Simulation summary

When wurtzite GaN with Sc on 33.3% of the cation sites ((0001) film at +2% biaxial strain, one quasi-random Ga32Sc16N48 cell, lowest unconstrained path found for polarization reversal in 48 formula units) is calculated with DFT (LDA) (remark: not checked against measurements), the switching barrier is 74.4 meV per formula unit.

We ran PW6B95-D3(BJ)//ωB97X-D3(BJ) on the gas-phase reaction NH3 + SiCl(OSiH3)3 → HCl + Si(NH2)(OSiH3)3 (second reactant: a molecular model of a chloride; surface modeled: silica) (remark: not checked against measurements; the saddle lies below the separated products) and found that its activation enthalpy at 298 K (from separated reactants, singlet path) is 29.6 kJ/mol.

When initially bare monoclinic HfO2(-111), after adsorbing 10.7 HCl per nm² (1.31 nm² cell) is calculated with HSE06//r²SCAN+rVV10 (remark: a rebuilt layer, which a real surface needn't reach), the shift of the vacuum level from the unmodified surface (against the potential deep in the slab) is 2.14 eV.

We ran rev-vdW-DF2 on an adlayer of atomic F on Ni/Si-terminated NiSi(010) (axes b < a < c) (1.16 nm² cell) (remark: at best metastable in rev-vdW-DF2; lies above a mixture of thinner and denser layers in rev-vdW-DF2) and found that its work function (7.8 per nm²) is 6.41 eV, its mean Bader charge per adsorbate (7.8 per nm²) is -0.84 e, its work function (8.7 per nm²) is 6.30 eV and its mean Bader charge per adsorbate (8.7 per nm²) is -0.84 e.

When polar orthorhombic Hf0.5Zr0.5O2 (space group Pca2₁) ((011) layer strained biaxially by +3%, random alloy modelled by a single Hf16Zr16O64 SQS, no domain walls, long axis as 1 and polarization direction as 3, fluorite taken as the nonpolar reference) is calculated with DFT-PBEsol (remark: not checked against measurements), the piezoelectric constant e33 is -2.02 C/m², the piezoelectric constant e31 is -3.91 C/m², the piezoelectric constant e32 is -2.35 C/m², the piezoelectric constant e15 is -0.72 C/m² and the piezoelectric constant e24 is 0.61 C/m².

We ran LAK on LuSi (#63) (remark: not checked against measurements) and found that its ballistic conductance per area (across the (111) plane) is 0.572 ×10¹⁵ S/m² and its ballistic conductance per area (mean over all planes) is 0.469 ×10¹⁵ S/m².

When zinc blende Al0.75Sc0.25N with Gd on 12.5% of the cation sites (stress-free, one quasi-random Al30Sc12Gd6N48 cell) is calculated with DFT-PBEsol (remark: the same calculation in HSE06 missed its lab check; 4f levels left out), the theoretical band gap (counting any defect levels) is 2.50 eV.

We ran r²SCAN-D4//ωB97X-D3(BJ) on the gas-phase ion-pair formation e⁻ + AlMe2(SMe) → AlMe(SMe)⁺ + CH3⁻ + e⁻ (remark: not checked against measurements) and found that its thermochemical threshold energy at 0 K is 9.95 eV.

When an inhibitor layer of CF3COOH (bound by CF3COOH + OH* → C2O2F3* + H2O) on a-SiO2 slab with 4.1 surface OH per nm² (1.45 nm² supercell) is calculated with rev-vdW-DF2//r²SCAN+rVV10 (remark: r2SCAN+rVV10 missed its lab check on layers' densities and losses; one patch of a glass that a learned potential made; the slab has a lower form), the reaction energy per added molecule (from 0 to 0.7 per nm²) is -0.05 eV, the reaction energy per added molecule (from 0.7 to 1.4 per nm²) is 0.30 eV, the reaction energy per added molecule (from 1.4 to 2.1 per nm²) is 0.20 eV, the reaction energy per added molecule (from 2.1 to 2.8 per nm²) is 0.12 eV, the reaction energy per added molecule (from 2.8 to 3.4 per nm²) is 0.35 eV and the reaction energy per added molecule (from 3.4 to 4.1 per nm²) is 0.90 eV.

We ran ωB97M-V without VV10//ωB97X-D3(BJ) on gaseous TiF2(OH) (name: difluoro(hydroxo)titanium) and found that its dipole moment is 2.50 D.

When V_O in low-density a-InGaZnO4 (5.24 g/cm³) (number of atoms: 168, sample index: 8) is calculated with HSE06 (relaxed in HSE06) + transition-state theory with r²SCAN prefactors (remark: a learned potential made the glass; not checked against measurements), the log10 of the defect's diffusivity in cm²/s (at 100 °C, Fermi level at the conduction band minimum, with trapping at charge 0) is -24.7, the log10 of the defect's diffusivity in cm²/s (at 200 °C, Fermi level at the conduction band minimum, with trapping at charge 0) is -19.7, the log10 of the defect's diffusivity in cm²/s (at 300 °C, Fermi level at the conduction band minimum, with trapping at charge 0) is -16.4 and the log10 of the defect's diffusivity in cm²/s (at 400 °C, Fermi level at the conduction band minimum, with trapping at charge 0) is -14.2.

When the surface reaction MoF6(ads) + H(ads) → MoF5(ads) + HF(ads) on Mo/N-terminated β-Mo2N(001) is calculated with RPBE//rev-vdW-DF2 (remark: this method puts whole depositions too far uphill), the reaction energy (each species adsorbed separately) is -0.77 eV.

We ran B2GP-PLYP-D3(BJ)//ωB97X-D3(BJ) on gaseous C2F4 (name: tetrafluoroethylene) (remark: not checked against measurements; the ion is at best metastable) and found that its anion vertical detachment energy is 1.94 eV.

When a Cl atom (bonded to 3 Ir of the surface) of reacted GeCl4 (split into Cl3Ge (on Ir) and Cl (on Ir)) on pristine iridium (111) substrate (surface coverage 0.98 nm⁻²) is calculated with r²SCAN ΔSCF on r²SCAN+rVV10 geometries (remark: not checked against measurements; other products may be lower), the core-level Cl 2p3/2 binding-energy shift (relative to Cl bonded to Ge in gaseous GeCl4, after adding the adsorbate-free surface's work function) is -2.20 eV, the initial-state part of the Cl 2p3/2 shift (relative to Cl bonded to Ge in gaseous GeCl4, after adding the adsorbate-free surface's work function) is 1.22 eV and the final-state (screening) part of the Cl 2p3/2 shift (relative to Cl bonded to Ge in gaseous GeCl4, after adding the adsorbate-free surface's work function) is -3.42 eV.

We ran DFT-PBEsol on tetragonal (P42/nmc) HfO2 with Mo on 12.5% of the cation sites and compensating vacancies on 6.25% of the cation sites (stress-free, one quasi-random Hf26Mo4O64 cell) (remark: the same calculation in r2SCAN+rVV10 missed its lab check; the tetragonal cell is distorted, and is tetragonal only on average) and found that its energy relative to the polar Pca21 phase is -1.9 meV per formula unit.

We ran PBEsol + Landauer transport on W at the Σ3 (111)[1-10] symmetric tilt grain boundary in bcc Mo (substituting for Mo, 5.82 solute atoms per nm²) (remark: the same calculation in r2SCAN missed its lab check on pure metals' clean boundaries; the solute hardly binds there; the solute's site lies off the boundary plane; may not be converged) and found that its specific resistance added to the clean boundary's is 0.039 fΩ m², its specific resistance is 0.812 fΩ m², its mean electron reflection probability is 50.3 % and its Landauer conductance per area is 0.6202 ×10¹⁵ S/m².

We ran PBEsol on r²SCAN geometries on the recoil ejection of SiF from the surface of H/Si(100)-(2×1) (1 H per dimer atom, then H → F at 5.1 nm⁻²) (outward momentum normal to the surface imparted to the entire SiF moiety, attached via 3 Si–Si bonds with its Si lying 1.52 Å beneath the topmost atom, 1.18 nm² simulation cell, 0 K) (remark: the same calculation in r2SCAN missed its lab check on differences between elements' cohesive energies) and found that its frozen-atom removal energy (to take neutral SiF far away with every atom frozen) is 6.31 eV.

We ran DFT (LDA) on wurtzite AlN with Zn on 16.7% of the cation sites and Zr on 16.7% of the cation sites ((0001) film at -3% biaxial strain, one quasi-random Al32Zn8Zr8N48 cell, single domain) (remark: the same calculation in r2SCAN+rVV10 missed its lab check) and found that its piezoelectric constant d33,f of a clamped film (along its normal) is 4.65 pm/V.

We ran r²SCAN + T-matrix and Boltzmann transport on a manganese-for-silicon substitution (Mn_Si) in zinc-blende GeSi (ordered configuration, charge state 0, spin S = 3/2, n_def = 1 × 10²⁰ cm⁻³) (remark: this method missed its lab check; leaves out scattering by the defect's spin or reorientation; rough, as its electronic state depends on the k-points; the real, disordered material conducts heat much less well; sensitive to a small gap between the defect's levels) and found that its lattice thermal conductivity at 200 K is 37.3 W/(m K), its lattice thermal conductivity at 400 K is 24.4 W/(m K) and its lattice thermal conductivity at 600 K is 19.3 W/(m K).

We ran DFT-PBEsol on charge-compensated Ba-doped tetragonal ZrO2 (P42/nmc) with Ba on 6.25% of cation sites and vacancies on 3.12% of O sites (on a (111) polar-phase template at 0% epitaxial strain, in its own energetically favored orientation, one Zr30Ba2O62 quasirandom configuration) (remark: not checked against measurements; the tetragonal cell is distorted, and is tetragonal only on average) and found that its mean optical permittivity is 5.48.

When ZnEt2 adsorbed on hydroxylated wurtzite ZnO(0001), with 5.6 bridging OH per nm² (molecular adsorbate, areal density 0.92 nm⁻²) is calculated with r²SCAN+rVV10 (remark: the slab has an unscreened polarization field; at best metastable, as a reacted form is lower in r2SCAN+rVV10; a bond of the surface opens), the deformation energy of the surface is 1.58 eV, the deformation energy of the adsorbate is 1.43 eV, the interaction energy of the deformed adsorbate and surface is -4.60 eV and the nonlocal dispersion term of the adsorption energy is -0.53 eV.

When CsCl-type RhAl containing a Σ17 (530)[001] symmetric tilt boundary is calculated with DFT-PBEsol (remark: not checked against measurements), the work of separation is 3.14 J/m².

When the B-N interstitial pair in Cu (#225) (108-site supercell, pair separation 3.85 Å, 1 common host neighbor, B coordinated by 6 Cu and N by 6 Cu) is calculated with DFT-r2SCAN, the change in the relaxation volume on pairing is 0.2 Å³, the largest displacement of a host atom is 0.32 Å, the Bader charge of B is -0.25 e, the shortest B-Cu distance is 1.91 Å, the Bader charge of N is -1.22 e and the shortest N-Cu distance is 1.90 Å.

When a single oxygen vacancy with an added NH unit near the amorphous SiO2/amorphous InGaZnO4 heterointerface (within non-crystalline InGaZnO4, 6.4 Å from interface no. 1) is calculated with DFT-r2SCAN (remark: one site in one model; a metastable level in HSE06; the glass itself may hold the carrier; the same calculation in HSE06 missed its lab check), the transition level above valence band of amorphous InGaZnO4 (+1/0) is 0.22 eV.